| Crystal | System | Theory | Result |
|---|---|---|---|
| gaseous ScCl2(NiPr2)⁻ | doublet, anion of: dichloro(diisopropylamido)scandium | ωB97X-D3(BJ) | net Hirshfeld charge on the Sc atom 0.22 e; Hirshfeld charge on each Cl atom -0.40 e; Hirshfeld partial charge on the N(CH(CH₃)₂)₂ ligand -0.42 e; unpaired spin population on scandium from Hirshfeld analysis 0.89; Hirshfeld spin on each Cl 0.02; Hirshfeld spin population on the N(iPr)2 ligand 0.07 |
| gaseous ScEt3 | name: triethylscandium | ωB97X-D3(BJ) | net Hirshfeld charge on the Sc atom 0.51 e; net charge on each ethyl moiety from Hirshfeld population analysis -0.17 e |